First-principles data

Formula & Symmetry & Case & Functional & Remark & Result \\
\hline
monoclinic HfO2 & - & zirconium–hydrogen defect pair (Zr_Hf–H_i), charge 0, spin 1/2, about C1 symmetry, nucleus: Zr with 7 O at 2.14 to 2.25 Å and 1 H at 2.34 Å, part of the defect and with the most spin & r²SCAN on HSE06 geometries & hardly checked against measurements for such a metal; this charge is never the stable one; the orbital term is left out, and may be large; the isotropic part lacks core polarization; in a test radical the isotropic part was over 25% off the all-electron value & ⁹¹Zr dipolar hyperfine term T (A∥ = a_iso + 2T) -11.8 MHz \\
sapphire (Al2O3) & - & nitrogen–zinc defect pair (N_O–Zn_Al), charge +1, spin 1/2, about C1 symmetry, nucleus: Al with 5 O at 1.86 to 1.96 Å and 1 N at 2.03 Å, 2.03 Å from the atom with the most spin & DD-PBE0 on HSE06 geometries & this charge is never the stable one & aluminum-27 nuclear quadrupole coupling eQV_zz/h 3.57 MHz; net unpaired spin inside the atomic Voronoi polyhedron -0.004 electrons \\
NbP & I4_1md & freestanding 1.09-nm-thick (112)-oriented thin film, 10 atomic planes, asymmetric terminations, Nb-terminated upper surface with an ordered array of 3.4 H adatoms per nm², 300 K, current parallel to [1-10] & r²SCAN & not checked against measurements; magnetic here, unlike the bulk, perhaps spuriously; functionals differ widely on its moments & conductance per unit width in the ballistic limit 2.74 G₀/nm; ballistic conductance per unit cross-sectional area 0.194 ×10¹⁵ S/m²; ratio of ballistic conductance per cross-sectional area to that of the bulk 2.93; bulk-normalized conductivity (CRTA, same τ as bulk) 1.16; G↑/(G↑ + G↓) in the ballistic limit (↑ = majority spin) 58 %; ballistic conductance normalized to the clean-film value in the same crystallographic direction 1.12 \\
O4SiZr & I4_1/amd & beryllium incorporated on the zirconium sublattice, at the chemical-potential limit giving the lowest formation energy, Δμ(Be) = -4.91 eV, Δμ(Zr) = -9.29 eV (elemental references) & r²SCAN with HSE06 band edges + a polaron self-interaction correction & not checked against measurements & energy of formation for net charge -1 with the electron chemical potential at the VBM 7.37 eV \\
gas-phase abstraction Pt(CH3)2(cod) + F → Pt(CH2)(CH3)(cod) + HF & - & cod: 1,5-cyclooctadiene & r²SCAN-D4//ωB97X-D3(BJ) & the same calculation in ωB97M-V missed its lab check on transition metals' reaction enthalpies & heat of reaction ΔH at 298 K -171.5 kJ/mol \\
chlorinated rutile TiO2(110), with 2.6 terminal Cl and 2.6 bridging Cl per nm² & - & surface Ti atom (bonded to 5 O and Cl; 2.7 Å below the adsorbate-free surface's top heavy atom) beside reacted F2 (split into 2 × F (on Ti)), surface concentration Γ = 0.87 nm⁻² & PBEsol ΔSCF on r²SCAN+rVV10 geometries & its lab check passed, but had no case like this; its calibration, in a metal, may not carry over; other products may be lower; less sure, as electrons probably drifted into a level that the hole pulls down; less sure for a transition metal in a compound & EB(Ti 2p3/2) (adsorbate-free surface E_vac = 0, calibrated to one experimental line) 463.59 eV \\
decomposition of SiI2* into SiI* and I* over the Mo/Si-terminated (110) facet of MoSi2 in its tetragonal phase & - & - & r²SCAN+rVV10//rev-vdW-DF2 & not checked against measurements & reaction energy at infinite separation of the adsorbed species -0.40 eV \\
amorphous oxide of In and Ga in the atomic ratio 3:1 & - & In atom (bonded to 5 O; 2.57 Å from the defect) at interstitial H (charge -1; as a hydroxyl; nearest metals In at 2.6 Å, In at 2.6 Å, In at 3.0 Å, In at 3.0 Å and Ga at 3.2 Å) & r²SCAN & such values missed their lab check, which had only other elements; a learned potential made the glass; it may ionize in a larger cell; metals trap two of the electrons, and in HSE06 such forms are almost never as stable as charge +1; includes a lasting rearrangement of the glass & QCC C_Q for In-115 -210 MHz; asymmetry parameter η of the electric field gradient tensor 0.50 \\
a-In–Ga–Zn–O with cation ratio In:Ga:Zn = 1:3:2 & - & O atom (bonded to 2 Ga and 1 Zn; 3.43 Å from the defect) at an O vacancy (charge +2; the missing O was bonded to 1 In, 1 Ga and 2 Zn; nearest metals Ga at 1.9 Å, Zn at 2.3 Å, Zn at 2.3 Å, In at 2.8 Å and Zn at 3.4 Å) & r²SCAN & such values missed their lab check; a learned potential made the glass & ¹⁷O quadrupole coupling C_Q (eQV_zz/h) 4.08 MHz; asymmetry parameter η of the electric field gradient tensor 0.49 \\
NiSi & Pnma & free-standing 1.51 nm diameter [001] nanowire, 84 atoms per repeat, as Ni42Si42 & PBEsol on rescaled r²SCAN geometries & this method missed its lab check on elements' work functions; partly reconstructed from the ideal cut & workfunction ϕ 4.65 eV \\
Si2Zr & Cmcm & iridium incorporated on the zirconium sublattice & PBEsol on r²SCAN geometries & not checked against measurements & heat of solution of iridium (references: bulk Ir and bulk Zr) 2.68 eV \\
O-transfer step from adsorbed PFO to the Rh(100) surface, PFO* → PF* + O* & - & - & RPBE//rev-vdW-DF2 & not checked against measurements & reaction energy at infinite separation of the adsorbed species -0.28 eV \\
C2SiTi3 & P6_3/mmc & manganese incorporated on the carbon sublattice & optB86b-vdW on r²SCAN geometries & not checked against measurements & defect formation energy of dissolved Mn, carbon chemical potential from diamond, Mn from its bulk 5.18 eV \\
one Sc atom on free-standing monolayer 1H-MoTe2 with one Mo vacancy & - & - & r²SCAN+rVV10 & not checked against measurements; leaving the opening costs more & trans-sheet penetration energy barrier measured from the deepest adsorption or binding site 4.53 eV \\
wurtzite GaN & P63mc & Ca on Ga's site next to Mn on Ga's site, charge 0, spin 3/2, about Cs symmetry, nucleus: N with 1 Mn at 1.77 Å, 2 Ga at 1.97 Å and 1 Ca at 2.29 Å, 1.77 Å from the atom with the most spin & HSE06 & - & ¹⁴N isotropic hyperfine coupling constant -4.72 MHz; dipolar hyperfine coupling T of ¹⁴N (A∥ = A_iso + 2T) -1.65 MHz; ¹⁴N nuclear quadrupole coupling constant 1.70 MHz; ηQ 0.82; net unpaired spin inside the atomic Voronoi polyhedron -0.101 electrons; net s-electron spin within the atom's projector augmented-wave sphere -0.007 electrons \\
HfO4Zr & Pc & scandium–vacancy defect pair (Sc_Hf–V_O), polar orthorhombic phase, Hf and Zr in alternate (001) planes, charge 0, spin 1/2, on the O site with 2 Hf and 1 Zr at a mean 2.11 Å, about C1 symmetry, nucleus: Zr with 7 O at 2.04 to 2.28 Å, 3.54 Å from the atom with the most spin & DD-PBE0 on HSE06 geometries & the isotropic part lacks core polarization & ⁹¹Zr dipolar hyperfine term T (A∥ = a_iso + 2T) -0.56 MHz \\